- amorphous Al2O3 surface with an OH density of 7.2 nm⁻², MoO2Cl2 adsorbed on a full inhibitor layer of (dimethylamino)dimethyl(octyl)silane (bound by SiMe2(nOct)(NMe2) + H* → SiC10H23* + C2H7N; 2.7 per nm²), at a gas pressure of 10 Pa, in a 1.11 nm² simulation cell: transition-state theory on rev-vdW-DF2//r²SCAN+rVV10 (remark: not checked against measurements; one patch of a glass that a learned potential made; the slab has a lower form; with estimated vibrations) log10 of the equilibrium fractional coverage by the intact molecule at 400 °C, ignoring reactions -9.0
- amorphous HfO2 surface with an OH density of 6.7 nm⁻², tetrakis(dimethylamido)hafnium adsorbed on a full inhibitor layer of (dimethylamino)dimethyl(3,3,3-trifluoropropyl)silane (bound by SiMe2(C2H4CF3)(NMe2) + H* → SiC5H10F3* + C2H7N; 1.7 per nm²), at a gas pressure of 10 Pa, in a 1.19 nm² simulation cell: transition-state theory on optB88-vdW//r²SCAN+rVV10 (remark: not checked against measurements; one patch of a glass that a learned potential made; with estimated vibrations) log10 of the equilibrium fractional coverage by the intact molecule at 250 °C, ignoring reactions -6.0
- α-cristobalite SiO2(101) surface with 4.9 Si-H groups per nm², tetrakis(ethylmethylamido)hafnium adsorbed, at a gas pressure of 10 Pa, in a 1.63 nm² simulation cell: transition-state theory on optB88-vdW//r²SCAN+rVV10 (remark: not checked against measurements) log10 of the equilibrium fractional coverage by the intact molecule at 250 °C, ignoring reactions -6.6
- clean copper (110) surface, MoO2Cl2 adsorbed, at a gas pressure of 10 Pa, in a 1.08 nm² simulation cell: transition-state theory on r²SCAN+rVV10 (remark: a structure isn't fully relaxed) log10 of the equilibrium fractional coverage by the intact molecule at 250 °C, ignoring reactions 0.0
- clean tungsten (110) surface, MoOF4 adsorbed on a full inhibitor layer of aniline (bound by aniline → C6H6N* + ½ H2; 2.7 per nm²), at a gas pressure of 10 Pa, in a 1.48 nm² simulation cell: transition-state theory on optB88-vdW//r²SCAN+rVV10 (remark: not checked against measurements; the inhibitors move aside, over an unknown barrier; with estimated vibrations) log10 of the equilibrium fractional coverage by the intact molecule at 400 °C, ignoring reactions 0.0
- bare Ru(0001), Si(NCO)4 adsorbed, 1.01 nm² cell, gas at 10 Pa: transition-state theory on r²SCAN+rVV10 log10 of the equilibrium fractional coverage by the intact molecule at 250 °C, ignoring reactions 0.0
- amorphous TiO2 slab with a surface OH density of 4.1 nm⁻² after a single ligand exchange between (NtBu)2(NMe2)2Mo and O-H* giving O-Mo(NtBu)2(NMe2)* and Me2NH, H2 adsorbed, at a gas pressure of 10 Pa, in a 1.46 nm² simulation cell: transition-state theory on optB88-vdW//r²SCAN+rVV10 (remark: not checked against measurements; one patch of a glass that a learned potential made; the precursor's own reaction is doubtful) log10 of the equilibrium fractional coverage by the intact molecule at 250 °C, ignoring reactions -8.7
- Mo(110) surface covered by half a monolayer of oxygen on triply coordinated sites in a (2×1) pattern, tetrakis(dimethylamido)hafnium adsorbed on a full inhibitor layer of (dimethylamino)trimethylsilane (bound by SiMe3(NMe2) → SiC3H9* + C2H6N*; 1.1 per nm²), at a gas pressure of 10 Pa, in a 1.82 nm² simulation cell: transition-state theory on rev-vdW-DF2//r²SCAN+rVV10 (remark: not checked against measurements; it binds more strongly between the inhibitors; rates may be too high at low temperature; with estimated vibrations) log10 of the equilibrium fractional coverage by the intact molecule at 250 °C, ignoring reactions -9.0
- fully H-covered 4H-SiC(0001) with one adatom on each top Si site, RuO4 adsorbed, at a gas pressure of 10 Pa, in a 0.98 nm² simulation cell: transition-state theory on optB88-vdW//r²SCAN+rVV10 (remark: not checked against measurements; on the hexagonally stacked one of this polytype's two terraces) log10 of the equilibrium fractional coverage by the intact molecule at 250 °C, ignoring reactions -8.4
- bare TiN(100), dicobalt hexacarbonyl tert-butylacetylene adsorbed on a full inhibitor layer of butanethiol (bound by BuSH → C4H9S* + ½ H2; 5.6 per nm²), less one molecule per cell,, 1.78 nm² cell, gas at 10 Pa: transition-state theory on rev-vdW-DF2//r²SCAN+rVV10 (remark: not checked against measurements; its electronic state is in doubt; the reference layer relaxed to a lower form; with estimated vibrations) log10 of the equilibrium fractional coverage by the intact molecule at 250 °C, ignoring reactions -11.3
- clean C54-TiSi2(001), H2 adsorbed on a full inhibitor layer of ethanol (bound by EtOH → C2H5O* + H*; 5.1 per nm²), at a gas pressure of 10 Pa, in a 1.57 nm² simulation cell: transition-state theory on optB88-vdW//r²SCAN+rVV10 (remark: r2SCAN+rVV10 missed its lab check on layers' densities and losses; the reference surface relaxed to a lower form; the slab has a lower form) log10 of the equilibrium fractional coverage by the intact molecule at 250 °C, ignoring reactions -6.1
- hydroxylated (0001) face of hexagonal wurtzite ZnO with OH in bridging positions at 5.6 groups per nm², MoO2Cl2 adsorbed on a full inhibitor layer of (dimethylamino)trimethylsilane (bound by SiMe3(NMe2) + H* → SiC3H9* + C2H7N; 2.8 per nm²), at a gas pressure of 10 Pa, in a 1.44 nm² simulation cell: transition-state theory on r²SCAN+rVV10 (remark: not checked against measurements; the polar slab has an unscreened field; with estimated vibrations) log10 of the equilibrium fractional coverage by the intact molecule at 400 °C, ignoring reactions -11.3
- amorphous Ta2O5 with an OH density of 4.7 per nm², holding the product of O-H* + MoO2Br2 → O-MoO2Br* + HBr, H2 adsorbed, at a gas pressure of 10 Pa, in a 1.27 nm² simulation cell: transition-state theory on r²SCAN+rVV10 (remark: not checked against measurements; one patch of a glass that a learned potential made; the precursor's own reaction is doubtful; the reference surface relaxed to a lower form; the slab has a lower form) log10 of the equilibrium fractional coverage by the intact molecule at 250 °C, ignoring reactions -7.1
- wurtzite CoO(0001) with 5.7 bridging OH per nm² (a model of native cobalt oxide), H2O adsorbed on a full inhibitor layer of butylphosphonic acid (bound by BuPO3H2 → PC4H10O3* + H*; 2.8 per nm²), at a gas pressure of 10 Pa, in a 1.40 nm² simulation cell: transition-state theory on HSE06-D3(BJ)//r²SCAN+rVV10 (remark: r2SCAN+rVV10 missed its lab check on layers' densities and losses; includes a rearrangement of the surface) log10 of the equilibrium fractional coverage by the intact molecule at 250 °C, ignoring reactions -9.5
- hydroxylated rutile SnO2(110), with 4.7 terminal OH and 4.7 bridging OH per nm², HfCl4 adsorbed, 1.29 nm² cell, gas at 10 Pa: transition-state theory on HSE06-D3(BJ)//r²SCAN+rVV10 (remark: not checked against measurements; sensitive to the slab's thickness) log10 of the equilibrium fractional coverage by the intact molecule at 250 °C, ignoring reactions 0.0
- hydroxylated (0001) surface of hexagonal La2O3 with 10.0 OH groups per nm², MoCl5 adsorbed on a full inhibitor layer of butanethiol (bound by BuSH + OH* → C4H9S* + H2O; 5.8 per nm²), less one molecule per cell,, at a gas pressure of 10 Pa, in a 1.20 nm² simulation cell: transition-state theory on optB88-vdW//r²SCAN+rVV10 (remark: not checked against measurements; the slab has a lower form; the surface has many forms, and lower ones may exist; with estimated vibrations) log10 of the equilibrium fractional coverage by the intact molecule at 400 °C, ignoring reactions -5.8
- bare Co(0001), tetrakis(ethylmethylamido)hafnium adsorbed, 1.47 nm² cell, gas at 10 Pa: transition-state theory on rev-vdW-DF2//r²SCAN+rVV10 (remark: this method missed its lab check on desorption) log10 of the equilibrium fractional coverage by the intact molecule at 250 °C, ignoring reactions -0.4
- clean platinum (111) surface, (1,3-cyclohexadiene)(p-cymene)ruthenium adsorbed, at a gas pressure of 10 Pa, in a 1.07 nm² simulation cell: transition-state theory on rev-vdW-DF2//r²SCAN+rVV10 (remark: this method missed its lab check on desorption; crowded by its periodic images; its electronic state is in doubt; the adsorbed molecule has a nearly broken bond) log10 of the equilibrium fractional coverage by the intact molecule at 250 °C, ignoring reactions 0.0
- Si(100)-(2×1), with one H on each dimer atom, carrying the product of Si-H* + Ru(tmm)(CO)3 → Si-Ru(CO)3(tmm·H)*, H2 adsorbed, 1.18 nm² cell, gas at 10 Pa: transition-state theory on HSE06-D3(BJ)//r²SCAN+rVV10 (remark: not checked against measurements; the precursor's own reaction is doubtful) log10 of the equilibrium fractional coverage by the intact molecule at 250 °C, ignoring reactions -7.0
- amorphous RuO2 film on Ru(0001) bearing 3.8 OH/nm² (model of the native oxide on Ru), 3-hexyne adsorbed, at a gas pressure of 10 Pa, in a 1.57 nm² simulation cell: transition-state theory on r²SCAN+rVV10 (remark: not checked against measurements; one patch of a glass that a learned potential made) log10 of the equilibrium fractional coverage by the intact molecule at 250 °C, ignoring reactions -2.0
- clean iridium (111) surface, bis(cyclopentadienyl)ruthenium adsorbed, at a gas pressure of 10 Pa, in a 1.02 nm² simulation cell: transition-state theory on optB88-vdW//r²SCAN+rVV10 (remark: not checked against measurements; crowded by its periodic images; the adsorbed molecule has a nearly broken bond) log10 of the equilibrium fractional coverage by the intact molecule at 250 °C, ignoring reactions 0.0
- AlN(0001), with NH2 on three in four of the top Al atoms and NH3 on the rest, carrying the product of N-H* + MoCp2H2 → N-MoH2(C5H5)* + CpH, H2 adsorbed, at a gas pressure of 10 Pa, in a 1.00 nm² simulation cell: transition-state theory on rev-vdW-DF2//r²SCAN+rVV10 (remark: not checked against measurements; the polar slab has an unscreened field; the precursor's own reaction is doubtful) log10 of the equilibrium fractional coverage by the intact molecule at 250 °C, ignoring reactions -7.8
- amorphous Si3N4 with 4.3 NH2 and 4.3 NH per nm², tetrakis(dimethylamido)hafnium adsorbed on a full inhibitor layer of phenol (bound by phenol → C6H5O* + H*; 1.7 per nm²), less one molecule per cell,, 1.16 nm² cell, gas at 10 Pa: transition-state theory on ωB97M-V//r²SCAN+rVV10 (remark: not checked against measurements; one patch of a glass that a learned potential made; the slab has a lower form; with estimated vibrations) log10 of the equilibrium fractional coverage by the intact molecule at 250 °C, ignoring reactions -7.2
- bare cubic TaN(100), distorted, MoCl5 adsorbed on a full inhibitor layer of pyridine (bound by pyridine → C5H4N* + ½ H2; 5.2 per nm²), less one molecule per cell,, 1.54 nm² cell, gas at 10 Pa: transition-state theory on optB88-vdW//r²SCAN+rVV10 (remark: not checked against measurements; each molecule is taken to wait as the bound ion; its electronic state is in doubt; the adsorbed precursor is ionized, so this holds only at about one per cell; the ideal slab's distortion is peculiar to this cell; with estimated vibrations) log10 of the equilibrium fractional coverage by the intact molecule at 400 °C, ignoring reactions 0.0